Computed values

Formula  Symmetry  Case  Functional  Remark  Result
gas-phase dissociative electron attachment e⁻ + GaCl2(StBu) → GaCl(StBu) + Cl⁻  -  -  B2GP-PLYP-D3(BJ)//ωB97X-D3(BJ)  not checked against measurements  thermochemical reaction threshold ΔE(0 K) 0.68 eV
Sn in place of one Pt atom 1.0 Å below the Si-terminated PtSi(011) surface  -  axes b < a < c, Sn relaxes off the site  r²SCAN+rVV10 on rescaled rev-vdW-DF2 geometries  the same calculation in rev-vdW-DF2 missed its lab check on pure metals; reference state: metastable, as a structure with a displaced host atom lies lower  ΔE_seg (this site minus the equivalent site at 4.0 Å depth) -2.84 eV
bare Mo(110)  -  one impact of a neutral 25 eV F atom, incident along the normal, on a line that passes 0.87 Å from Mo at the top and 0.84 Å from Mo 2.1 Å below the top, slab at 0 K, depths below the host's highest atom, negative above it  r²SCAN molecular dynamics  one trajectory, not a mean  kinetic energy of the projectile at t = 21.7 fs 15.24 eV; kinetic energy of the projectile at t = 27.5 fs 9.46 eV; kinetic energy of the projectile at t = 33.2 fs 14.49 eV; kinetic energy of the projectile at t = 38.4 fs 14.82 eV; kinetic energy of the projectile at t = 48.9 fs 13.42 eV; kinetic energy of the projectile at t = 54.3 fs 12.68 eV
non-crystalline HfO2 with 6.7 surface OH groups per square nanometer  -  reaction [C5H7O2]* + MoCl5 → Cl* + [C5H7O2]MoCl4* at a full inhibitor layer of acetylacetone (enol) (bound by Hacac + OH* → C5H7O2* + H2O; 3.3 per nm²), less one molecule per cell,, 1.19 nm² supercell  r²SCAN+rVV10  not checked against measurements; one patch of a glass that a learned potential made  reaction energy before product desorption, relative to the separated reactants -0.33 eV
anatase TiO2  I41/amd  Al on Ti's site next to a vacancy of O, charge +2, spin 1/2, about C1 symmetry, nucleus: O with 3 Ti at 1.93 to 1.99 Å, 2.71 Å from the atom with the most spin  HSE06  the defect's images may have set the spin's place  isotropic ¹⁷O HFCC -9.04 MHz; electron–nuclear dipolar coupling constant T for ¹⁷O (A∥ = A_iso + 2T) -6.69 MHz; ¹⁷O quadrupolar coupling constant CQ -1.19 MHz; nuclear quadrupole coupling asymmetry η 0.76; ∫(ρ↑ − ρ↓) dV over the atom's Voronoi cell 0.038 electrons; local s-channel spin population (PAW-sphere projection) 0.001 electrons
aqueous cleavage of the Si-F bond of Si(OH)3-F by water (helped by F⁻)  -  3 additional explicit water molecules, 1 M etchant, associative mechanism  PBE0-D3(BJ)/SMD//B3LYP-D4  this method missed its lab check  maximum Gibbs energy rise from the reactants or any minimum to a later transition state at 25 °C 60.0 kJ mol⁻¹; lg(k/s⁻¹) per bond from Eyring theory at 25 °C and c(etchant) = 1 mol/L 2.3
gaseous Pt(C8H8F6NO2)2 (C8H8F6NO2 has SMILES COCCN=C(C=C([O-])C(F)(F)F)C(F)(F)F)  -  from the crystal with space group P-1, 2 formula units per primitive cell, hypothetical packing copied from the Pd analogue, an ordered model of a disordered crystal  r²SCAN on an unrelaxed geometry taken from a crystal  -  energy of the S = 1 state relative to the S = 0 state 206 kJ/mol
AlSb  F-43m  Tl substituting for Al at an intrinsic stacking fault (ISF) on (111), charge state 0, relative to its bulk site  PBEsol on rescaled r²SCAN geometries (VASP)  not checked against measurements  E_seg (hexagonal stacking, 0.5 Å from the fault midplane toward the cation face) -0.010 eV; relative defect energy ΔE at a hexagonal (h) site 3.1 Å from the fault mid-plane towards the anion-polar face -0.015 eV
wurtzite AlN with 8.33% Mg and 8.33% Ti on the cation sublattice  -  (0001) film, εxx = εyy = 0%, single SQS cell (Al40Mg4Ti4N48)  LDA  the same calculation in r2SCAN+rVV10 missed its lab check  piezoelectric coupling coefficient kt^2 11.9 %
intermediate in the aqueous oxidation of the Ge-H bond of GeH(GeH3)(OH)-H (a cluster model of germanium) by HO2⁻  -  3 further explicit waters, etchant at 1 mol/L, multistep oxidation; at this point: adduct  B3LYP-D4/C-PCM  -  Ge–H_LG distance (LG: leaving group) 1.539 Å
one In atom on free-standing pristine monolayer 1T-HfS2  -  -  HSE06+rVV10 on r²SCAN+rVV10 geometries  not checked against measurements; may not be converged  out-of-plane migration barrier through the layer from the landing site 5.76 eV
otherwise H-saturated Si(001)(2×1) containing rebonded SB steps  -  reaction SiHCl3(g) → SiHCl2* + Cl* (dissociative adsorption; SiHCl2 goes to the Ge atom and Cl to the Si atom) at two neighbouring rebonded atoms at a step's foot (bare Si and bare Ge), 4.73 nm² surface cell  r²SCAN+rVV10  -  zero-point energy correction to the activation energy from the adsorbed state -0.02 eV; zero-point energy correction to the transition-state energy relative to the separated reactants -0.02 eV; ZPE(adsorbed state before reaction) − ZPE(separated reactants) 0.00 eV; ZPE correction to the reaction energy, separated reactants → product 0.02 eV
gas-phase reaction Hf(CH3O)3Cp + Si(OH)2(OSiH3)2 → Hf(OSi(OH)(OSiH3)2)(CH3O)3 + CpH  -  second reactant: a molecular model of a geminal silanol; surface modeled: silica  ωB97X-D3(BJ)  -  length of the reacting Hf–C bond in the first reactant 2.51 Å; BO_Mayer(Hf–C) of the reacting bond in reactant 1 1.56; Hirshfeld charge q_Hf in reactant 1 0.73 e; d(H–O) of the reacting bond in the second reactant 0.96 Å; H–O Mayer bond order in the second reactant (reacting bond) 0.93
4H-SiC  P63mc  B_C-F_i, 4H polytype, charge +1, spin 1/2, on the quasi-cubic site of C, about Cs symmetry, nucleus: C with 4 Si at 1.84 to 1.91 Å, 2.92 Å from the atom with the most spin  r²SCAN on HSE06 geometries  -  ∫(ρ↑ − ρ↓) dV over the atom's Voronoi cell 0.102 electrons
non-crystalline SiO2 with 4.1 surface OH per nm²  -  reaction O-SiCl3* + H2O → O-SiCl2(OH)* + HCl (co-reactant's ligand exchange; following O-H* + SiCl4 → O-SiCl3* + HCl; the grafted Si is bonded to one O of the surface), 1.45 nm² surface cell  r²SCAN+rVV10  not checked against measurements; one patch of a glass that a learned potential made  energy of adsorption before reaction, with negative values for bound states -0.55 eV; net reaction energy including product desorption, from separated reactants to separated products -0.14 eV; energy change from the separated reactants to the separated products, at the energetically preferred site found -0.34 eV; E(adsorbed products) − E(separated reactants), before desorption -0.49 eV; desorption energy of the volatile product 0.35 eV
reaction NbH3Cp2* → NbH3(Cp)* + (Cp)* on Si-terminated NbSi2(10-12)  -  -  harmonic transition-state theory on optB88-vdW//rev-vdW-DF2  the same calculation in rev-vdW-DF2 missed its lab check on barriers  log₁₀ of the forward rate constant kf (s⁻¹) at 200 °C 8.1; log₁₀ of the forward rate constant kf (s⁻¹) at 300 °C 8.8; log₁₀ of the forward rate constant kf (s⁻¹) at 400 °C 9.3; log10 of the fraction of gas-phase collisions with the surface that lead to reaction at 300 °C 0.0
otherwise hydrogen-saturated 2×1 silicon (001) surface  -  band of the antisymmetric deformation of SiH3 bonded to Ge (2 modes per cell) at the reacting site after the step SiH3CH3(g) → SiH3* + CH3* (at neighbouring atoms of two dimers in one row (bare Ge and bare Ge)), cell area 2.4 nm²  PBEsol  not checked against measurements; the product may have lower forms  IR intensity per cell from the dynamic dipole normal to the surface 1.9 km/mol
low-density amorphous InGaZnO4 (5.53 g/cm³)  -  O atom (of a hydroxyl; neighbours Ga at 2.03 Å (which has 5 O), In at 2.08 Å (4 O); H at 0.981 Å; 0.98 Å from the defect) at interstitial H (charge +1; as a hydroxyl; nearest metals Ga at 2.4 Å, In at 2.7 Å, Ga at 2.8 Å, Zn at 2.9 Å and In at 3.5 Å)  HSE06 on r²SCAN geometries  such values missed their lab check; a learned potential made the glass  ¹⁷O quadrupole coupling constant (C_Q) 7.16 MHz; asymmetry parameter of the nuclear quadrupole interaction 0.59
self-standing CeO2(100) film of 6 cationic layers derived from the bulk Fm-3m fluorite structure  -  unpassivated  r²SCAN+rVV10  not checked against measurements  surface stress σs parallel to the 5.43 Å side of the cell (+ tensile, − compressive) 1.44 N/m; surface stress perpendicular to the 5.43 Å cell edge (tensile positive) 1.44 N/m; magnitude of the shear component of the surface stress along the 5.43 Å axis 4.10 N/m
gas-phase dissociative electron attachment e⁻ + ReO3(OMe) → ReO2(OMe) + O⁻  -  -  r²SCAN-D4//ωB97X-D3(BJ)  not checked against measurements  thermochemical reaction threshold ΔE(0 K) 4.85 eV
amorphous Ga2O3 containing an H_i defect  -  two H–Ga bonds (1.57 Å, 1.85 Å), first O neighbour of H at 2.31 Å, defect in the -1 charge state  r²SCAN  a learned potential made the glass; this method's wavenumbers just missed their lab check  largest harmonic wavenumber of the hydrogen vibrations 1952 cm^-1; QB(H) -0.45 e
AlN(10-10) with coadsorbed OH and H, one on each first-layer Al and N atom, respectively  -  Hf atom (in Cl3Hf; bonded to 3 Cl, and to 2 O of the surface) of the adsorbed product of the step O-H* + HfCl4 → O-HfCl3* + HCl, surface concentration Γ = 1.08 nm⁻²  HSE06 ΔSCF on r²SCAN+rVV10 geometries  not checked against measurements; the surface is metastable, as it has a lower form; the product may have lower forms; less sure for a transition metal in a compound  Hf 4f7/2 chemical shift referenced to the hafnium atom bonded to 4 Cl in the free HfCl4 molecule -2.56 eV
monoclinic ZrO2  P21/c  point defect W_Zr, net magnetization 1 μB (q = +1), 2 μB (q = 0)  HISS  such values missed their lab check  vertical luminescence energy for conduction-band electron capture, initial defect charge +1 1.11 eV; vertical optical ionization energy, electron to the conduction band, initial charge state 0 3.23 eV
Ge(111):H (1 H per top Ge)  -  etch step (*Ge)3GeH + H2O(g) + H2O(g) → (*Ge)3Ge(OH) + H2(g) + H2O(g) (H2O replacing H, with a second H2O as the proton's relay), 1.25 nm² surface cell  r²SCAN+rVV10  its k-points omit Γ, so the gap may be too wide  energy of the highest occupied state of the initial slab, referenced to vacuum -4.69 eV; slab LUMO energy vs. vacuum before the reaction step -3.21 eV; vacuum-aligned highest occupied level of the product slab, free of gaseous products -4.76 eV
the aqueous cleavage of the Si-Ge bond of SiH2F-GeH3 (a cluster model of SiGe) by HF2⁻  -  3 further explicit waters, etchant at 1 mol/L, associative path  PBE0-D3(BJ)/SMD//B3LYP-D4  this method missed its lab check; in ωB97M-V/SMD it lies below a neighboring minimum, so is no barrier from that side  ΔG_TS4 relative to the sum of the isolated reactants (transfer of 2 H, T = 25 °C) 26.2 kJ mol⁻¹
gas-phase reaction MoCp2H2 → MoCp2H + H  -  -  a collision-limit estimate on ωB97M(2)//PBE0-D3(BJ)  not checked against measurements  log₁₀ of the upper-bound high-pressure-limit rate coefficient in s⁻¹ at 200 °C -15.0; log₁₀ of the upper-bound high-pressure-limit rate coefficient in s⁻¹ at 300 °C -9.4; log₁₀ of the upper-bound high-pressure-limit rate coefficient in s⁻¹ at 400 °C -5.5
AlHCl2 adsorbed on the W (110) facet  -  -  detailed balance with unit sticking on optB88-vdW//rev-vdW-DF2  the same calculation in rev-vdW-DF2 missed its lab check on binding energies  log10 k_des(200 °C) in s⁻¹ -12.9; log10 k_des(300 °C) in s⁻¹ -7.8; log10 k_des(400 °C) in s⁻¹ -4.2
anatase TiO2 with 2 In for Ti and 2 interstitial Li in 8 formula units  -  lowest arrangement found, stress-free, space group P1, the ideal anatase cell's axes a ≤ b, single domain at 0 K and fixed strain  LDA  the same calculation in r2SCAN+rVV10 missed its lab check  a-axis relative permittivity between −1 and +1 MV/cm 34.4; a-axis polarisation induced by a field of 1 MV/cm in the less polarisable sense 2.95 μC cm⁻²; energy storage density (ESD) at 1 MV/cm in the stiffer of the ±a directions 1.46 J/cm³; ΔPa at E = 1 MV/cm (softer polarity) 2.97 μC cm⁻²; energy-storage density W at E = 1 MV/cm (E ∥ a, softer sense) 1.47 J/cm³
2H-WS2  P63/mmc  interstitial Ag  DD-RSH-CAM  a lower state may be missing; a less sure level; may be too deep; less sure for a partly filled d or f shell; this method missed its lab check  (+/0) defect level above the top of the valence band 1.38 eV; (+/0) defect level below the bottom of the conduction band 0.23 eV
clean InN(11-20) surface  -  reaction Zn (adatom) + In (top layer) → Zn (top layer) + In (adatom) (an adatom's exchange into the top layer), 1.40 nm² surface cell  RPBE//r²SCAN+rVV10  not checked against measurements  activation energy barrier (Ea) 1.22 eV; reverse reaction barrier 1.67 eV
HfO2 in the orthorhombic Pbcn structure with 3.12% Gd and 3.12% Nb substitution on the cation sublattice  -  σ = 0, single SQS configuration, Hf30GdNbO64  r²SCAN  not checked against measurements  minimum pseudocubic lattice parameter 4.918 Å; intermediate pseudocubic lattice parameter 5.227 Å; longest pseudocubic lattice constant 5.744 Å
Ru growth on Ru(10-15) by thermal ALD, half-cycle A: Ru(dmbd)(CO)3, half-cycle B: H2O  -  doses: 10 Pa for 2 s then 100 Pa for 10 s, with 5 s purges, dmbd: 2,3-dimethylbutadiene  a mean-field microkinetic model on optB88-vdW//rev-vdW-DF2 (worse than guessing on published processes)  this model missed its lab check; every site acts as a step edge in the model; the model has no sink for the precursor's carbon, so any that stays limits growth; no sign that the precursor is stable  high-temperature end of the ALD window for a scan from 50 to 400 °C 400 °C